* 2H-WSe2, tantalum–phosphorus defect pair (Ta_W–P_Se), 2H polytype, at the measured lattice, charge 0, Cs symmetry, local vibrational mode: the highest of 3: DFT (r2SCAN) harmonic frequency 376 cm^-1
* hydroxylated (101) face of α-cristobalite SiO2 with 4.9 OH nm⁻² present as single silanols, band of the O-H stretch of OH bonded to Zr (the 2nd highest in wavenumber of 3 such; one mode per cell) at the reacting site before the step Zr-O-H* + Hf(NMe2)4 → Zr-O-Hf(NMe2)3* + HNMe2 (earlier: ZrCl4 binds at O-H and loses Cl as HCl, then H2O replaces the grafted group's Cl with OH, releasing HCl (three times)), 1.6 nm² cell: DFT (PBEsol) (remark: such values missed their lab check in r2SCAN+rVV10) harmonic vibrational frequency 3742 cm^-1